First-principles data

Task: estimate the r2SCAN meta-GGA result for TaInSe2(0001) surface [P-6m2, No. 187].
Answer: surface energy γ 0.23 J/m²

Q: What does r2SCAN meta-GGA give for PtAgAsS2(150) surface [Cmc21, No. 36]?
A: The surface energy γ is 0.68 J/m².

Task: estimate the DFT (PBEsol) result for OsNb2B2(212) surface [P4/mnc, No. 128].
Answer: surface energy γ 3.09 J/m²

Q: What does r2SCAN meta-GGA give for the (11-23) surface of La3BiO6 [R-3]?
A: The surface energy γ is 0.74 J/m².

Task: estimate the r2SCAN meta-GGA result for InRu5Hf4(0001) surface [R-3m, No. 166].
Answer: surface energy γ 2.31 J/m²

Q: What does r2SCAN meta-GGA give for CuNi9Fe2(112) surface [P4/mmm, No. 123]?
A: The surface energy γ is 2.36 J/m².

Q: What does r2SCAN+rVV10 give for Zn4CaTe5(01-11) surface [P3m1, No. 156] (remark: perhaps lowered by a distortion)?
A: The surface energy γ is 0.38 J/m².

Task: estimate the r2SCAN meta-GGA result for Zn6Nb7(10-17) surface [R-3m, No. 166].
Answer: surface energy γ 2.17 J/m²

Q: What does r2SCAN meta-GGA give for the (21-1) surface of Gd2ZrO5 [P21/c] (remark: may be polar)?
A: The surface energy γ is 1.14 J/m².

Task: estimate the r2SCAN meta-GGA result for Pb3Zr5Si(11-20) surface [P63/mcm, No. 193].
Answer: surface energy γ 1.41 J/m²

Task: estimate the r2SCAN meta-GGA result for W15HfB16(113) surface [C2, No. 5].
Answer: surface energy γ 2.46 J/m²

Task: estimate the r2SCAN meta-GGA result for CdAg2SiS4(230) surface [Pmn21, No. 31] (remark: perhaps lowered by a distortion).
Answer: surface energy γ 0.29 J/m²

Task: estimate the r2SCAN meta-GGA result for TiCu4Te4(213) surface [I-42m, No. 121] (remark: may be polar).
Answer: surface energy γ 0.48 J/m²

Q: What does r2SCAN meta-GGA give for the (10-1) surface of La5Mn5O16 [P1]?
A: The surface energy γ is 1.33 J/m².

Q: What does r2SCAN meta-GGA give for SnRh3Sr2(10-11) surface [R-3m, No. 166]?
A: The surface energy γ is 1.03 J/m².

Task: estimate the r2SCAN meta-GGA result for NbSi15B8P8(20-1) surface [C2, No. 5] (remark: may be polar).
Answer: surface energy γ 1.63 J/m²